Simulation summary

| Crystal | Method | Remark | Thermodynamic energy threshold E_thr at 0 K [eV] |
|---|---|---|---|
| gas-phase dissociative electron attachment e⁻ + VEt3(OH) → VEt3⁻ (rearranged) + OH | ωB97M-V//ωB97X-D3(BJ) | not checked against measurements | 3.39 |
| the gas-phase dissociative ionization e⁻ + TiH(vinyl)3 → TiH(vinyl)2 + C2H3⁺ + 2 e⁻ | CCSD(T)//ωB97X-D3(BJ) | not checked against measurements; some of this molecule's thresholds have a large triples correction | 11.60 |
| the gas-phase ion-pair formation e⁻ + Hf(OMe)4 → Hf(OMe)3⁺ + OCH3⁻ + e⁻ | CCSD(T)//ωB97X-D3(BJ) | not checked against measurements | 9.58 |
| gas-phase dissociative electron attachment e⁻ + TePh2 → TePh + Ph⁻ | ωB97M-V//ωB97X-D3(BJ) | not checked against measurements | 1.53 |